Calculated properties

We ran DFT (PBEsol) on a single W adatom on the W_0.75Zn_0.25 surface alloy on W(110) (alloyed in the top layer only) (remark: the same calculation in r2SCAN+rVV10 missed its lab check on metal adatoms; the added element's arrangement is assumed) and found that its adsorption energy from the free atom (negative if bound) is -7.623 eV.